{"compound": "Ti2MoZr6N3", "space_group": "C2/m", "system": "-3% uniaxial strain along [010], other dimensions held", "method": "HSE06", "calculated band gap [eV]": 0.0}
{"compound": "MgCN2", "space_group": "R-3m", "system": "-1% biaxial strain in the (0001) plane", "method": "GW (G0W0@PBEsol)", "calculated band gap [eV]": 6.1}
{"compound": "Hg3Zn2Al", "space_group": "No. 65", "method": "r2SCAN", "calculated band gap [eV]": 0.0}
{"compound": "low-pressure Mg3BN3", "system": "(11-20)-plane biaxial strain: +0.5%", "method": "RS-DDH", "calculated band gap [eV]": 3.2}
{"compound": "GeBi2S4", "space_group": "No. 166", "system": "P = 1.5 GPa", "method": "LDA", "calculated band gap [eV]": 0.2}
{"compound": "HfPd5", "space_group": "No. 65", "system": "with the lattice vectors of TiPd5", "method": "HSE06", "calculated band gap [eV]": 0.0}
{"compound": "CsLiMgO2", "space_group": "No. 12", "method": "GW (G0W0@PBEsol)", "calculated band gap [eV]": 5.3}
{"compound": "Sr3Be3SbAs2H3", "space_group": "No. 146", "method": "HSE06", "calculated band gap [eV]": 2.1}
{"compound": "Mg2HgZn2O5", "space_group": "R3m", "system": "at 6 GPa", "method": "HSE06", "calculated band gap [eV]": 1.3}
{"compound": "LiCuSc2Se4", "space_group": "I-42m", "system": "+5.4% shear strain between [100] and [001]", "method": "r²SCAN0", "calculated band gap [eV]": 3.5}
{"compound": "PbB2Se3S", "space_group": "C2", "method": "r2SCAN", "calculated band gap [eV]": 2.2}
{"compound": "NiCuGa", "space_group": "No. 38", "method": "HSE12s", "calculated band gap [eV]": 0.0}
{"compound": "LaSc3O6", "space_group": "No. 146", "method": "DD-r²SCANH", "calculated band gap [eV]": 6.9}
{"compound": "ordered HgSe0.2Te0.8", "space_group": "No. 82", "method": "PBE0-1/3", "calculated band gap [eV]": 0.8}
{"compound": "Ru7Al", "space_group": "No. 225", "method": "r²SCAN+rVV10", "calculated band gap [eV]": 0.0}
{"compound": "Rb2TeO4", "space_group": "No. 121", "method": "SCAN+rVV10", "calculated band gap [eV]": 3.5}
{"compound": "Ta2CuRuNi2Ga2", "space_group": "C222", "system": "on the lattice of V2CuRuNi2Ga2", "method": "r2SCAN", "calculated band gap [eV]": 0.0}
{"compound": "NaTlSSe", "space_group": "No. 24", "method": "HSE06", "calculated band gap [eV]": 1.8}
{"compound": "LaYGaSi", "space_group": "No. 38", "method": "r2SCAN", "calculated band gap [eV]": 0.0}
{"compound": "MnNi4", "space_group": "No. 71", "method": "HSE06", "remark": "doubtful: it relaxed to a cell whose proportions differ from the given one's by over 8%", "calculated band gap [eV]": 0.0}
{"compound": "In2Al5As4P3", "space_group": "No. 160", "method": "revPBE0+SOC", "calculated band gap [eV]": 2.1}
{"compound": "WTiV2C4", "space_group": "No. 25", "method": "HSE06", "calculated band gap [eV]": 0.0}
{"compound": "LaAgCdAs2", "space_group": "No. 156", "method": "DD-r²SCANH", "calculated band gap [eV]": 1.1}
{"compound": "ZrAl2Si", "space_group": "No. 139", "method": "HSE06", "calculated band gap [eV]": 0.0}